According to HISS, a Si dangling bond (backed by two Si and one Ge, a model of the Pb1 centre) with Sb in place of the Si near the interface of SiO2 on biaxially strained Si0.75Ge0.25(001) (in-plane lattice constant of Si) (1.0 Å deep in Si0.75Ge0.25, measured from interface 1) (remark: one site in one model; shallow levels aren't counted) has a stable charge state q for E_F anywhere in the Si0.75Ge0.25 band gap of 0.00 e.

At the HSE06 hybrid DFT level, B on Si's site with added H near the interface of pseudomorphic Si0.75Ge0.25 on Si(001) (0.7 angstroms inside the silicon from interface 1) (remark: one site in one model; shallow levels aren't counted) shows a stable charge state q for E_F anywhere in the Si0.75Ge0.25 band gap of 0.00 e.

At the r2SCAN meta-GGA level, B_Si–H complex near the interface of HfO2/SiO2 on Si0.75Ge0.25(001) strained to Si (0.0 Å from interface 1 into the Si0.75Ge0.25, whose upper (001) face abuts SiO2) (remark: one site in one model; shallow levels aren't counted) shows a stable charge state q for E_F anywhere in the Si0.75Ge0.25 band gap of 0.00 e.